Calculated properties

- Rb3NpSn2Te6 [C2/m, monoclinic], Mössbauer hyperfine parameters of 119Sn: r2SCAN+rVV10 Sn isomer shift relative to CaSnO3 or SnO2 3.25 mm/s, tin quadrupole splitting Δ 0.09 mm/s, electric field gradient (EFG) Vzz at tin nuclei -1.13 ×10²¹ V/m², asymmetry parameter of the electric field gradient at Sn 0.06
- PbSnO3 [Fd-3m], 119Sn Mössbauer spectrum: r²SCAN Sn isomer shift relative to CaSnO3 or SnO2 0.12 mm/s, tin quadrupole splitting Δ -0.53 mm/s, electric field gradient (EFG) Vzz at tin nuclei 6.37 ×10²¹ V/m², asymmetry parameter of the electric field gradient at Sn 0.00
- Mg14ZrSn [P-6m2, hexagonal], Mössbauer hyperfine parameters of 119Sn: r²SCAN Sn isomer shift relative to CaSnO3 or SnO2 2.17 mm/s, tin quadrupole splitting Δ 0.26 mm/s, electric field gradient (EFG) Vzz at tin nuclei -3.15 ×10²¹ V/m², asymmetry parameter of the electric field gradient at Sn 0.00
- PdSnS4 [P2/m, monoclinic], Mössbauer hyperfine parameters of 119Sn: r2SCAN+rVV10 Sn isomer shift relative to CaSnO3 or SnO2 1.20 mm/s, tin quadrupole splitting Δ -0.36 mm/s, electric field gradient (EFG) Vzz at tin nuclei 4.03 ×10²¹ V/m², asymmetry parameter of the electric field gradient at Sn 0.63
- Rh2InSn [P4/mmm], 119Sn Mössbauer spectrum: r²SCAN Sn isomer shift relative to CaSnO3 or SnO2 1.44 mm/s, tin quadrupole splitting Δ 0.29 mm/s, electric field gradient (EFG) Vzz at tin nuclei -3.50 ×10²¹ V/m², asymmetry parameter of the electric field gradient at Sn 0.00
- SnVSbO6 [P4_2nm, tetragonal], Mössbauer hyperfine parameters of 119Sn: r²SCAN Sn isomer shift relative to CaSnO3 or SnO2 0.10 mm/s, tin quadrupole splitting Δ -0.49 mm/s, electric field gradient (EFG) Vzz at tin nuclei 5.80 ×10²¹ V/m², asymmetry parameter of the electric field gradient at Sn 0.30
- Ba3Fe2SnO9 [P-3m1, trigonal], Mössbauer hyperfine parameters of 119Sn: r²SCAN Sn isomer shift relative to CaSnO3 or SnO2 0.19 mm/s, tin quadrupole splitting Δ 0.04 mm/s, electric field gradient (EFG) Vzz at tin nuclei -0.48 ×10²¹ V/m², asymmetry parameter of the electric field gradient at Sn 0.00
- SrPd4Sn2 [I4/mcm, tetragonal], Mössbauer hyperfine parameters of 119Sn: r²SCAN Sn isomer shift relative to CaSnO3 or SnO2 1.63 mm/s, tin quadrupole splitting Δ -0.80 mm/s, electric field gradient (EFG) Vzz at tin nuclei 8.66 ×10²¹ V/m², asymmetry parameter of the electric field gradient at Sn 0.88
- Mg2Rh5SnSi2 [P4/mbm, tetragonal], Mössbauer hyperfine parameters of 119Sn: r²SCAN Sn isomer shift relative to CaSnO3 or SnO2 1.48 mm/s, tin quadrupole splitting Δ -0.48 mm/s, electric field gradient (EFG) Vzz at tin nuclei 5.74 ×10²¹ V/m², asymmetry parameter of the electric field gradient at Sn 0.00
- YSn2Se4 [Cmcm], 119Sn Mössbauer spectrum: r2SCAN+rVV10 Sn isomer shift relative to CaSnO3 or SnO2 3.28 mm/s, tin quadrupole splitting Δ 0.37 mm/s, electric field gradient (EFG) Vzz at tin nuclei -4.48 ×10²¹ V/m², asymmetry parameter of the electric field gradient at Sn 0.12
- Ce3Pt3In2Sn [Amm2], 119Sn Mössbauer spectrum: r²SCAN Sn isomer shift relative to CaSnO3 or SnO2 1.78 mm/s, tin quadrupole splitting Δ -0.76 mm/s, electric field gradient (EFG) Vzz at tin nuclei 8.87 ×10²¹ V/m², asymmetry parameter of the electric field gradient at Sn 0.47
- CuHfSnS4 [Imma, orthorhombic], Mössbauer hyperfine parameters of 119Sn: r²SCAN Sn isomer shift relative to CaSnO3 or SnO2 2.58 mm/s, tin quadrupole splitting Δ -0.22 mm/s, electric field gradient (EFG) Vzz at tin nuclei 2.63 ×10²¹ V/m², asymmetry parameter of the electric field gradient at Sn 0.31
- LaSnO [P4/nmm, tetragonal], Mössbauer hyperfine parameters of 119Sn: r²SCAN Sn isomer shift relative to CaSnO3 or SnO2 2.29 mm/s, tin quadrupole splitting Δ 1.97 mm/s, electric field gradient (EFG) Vzz at tin nuclei -23.7 ×10²¹ V/m², asymmetry parameter of the electric field gradient at Sn 0.00
- TiNbSn4 [I4/mcm, tetragonal], Mössbauer hyperfine parameters of 119Sn: r²SCAN Sn isomer shift relative to CaSnO3 or SnO2 2.08 mm/s, tin quadrupole splitting Δ 1.97 mm/s, electric field gradient (EFG) Vzz at tin nuclei -23.1 ×10²¹ V/m², asymmetry parameter of the electric field gradient at Sn 0.40
- Sc2Au4ZnSn [R-3m, rhombohedral], Mössbauer hyperfine parameters of 119Sn: r²SCAN Sn isomer shift relative to CaSnO3 or SnO2 1.80 mm/s, tin quadrupole splitting Δ -0.18 mm/s, electric field gradient (EFG) Vzz at tin nuclei 2.20 ×10²¹ V/m², asymmetry parameter of the electric field gradient at Sn 0.00
- Pd6SnSb2 [P-62m, hexagonal], Mössbauer hyperfine parameters of 119Sn: r²SCAN Sn isomer shift relative to CaSnO3 or SnO2 1.61 mm/s, tin quadrupole splitting Δ -0.99 mm/s, electric field gradient (EFG) Vzz at tin nuclei 12.0 ×10²¹ V/m², asymmetry parameter of the electric field gradient at Sn 0.00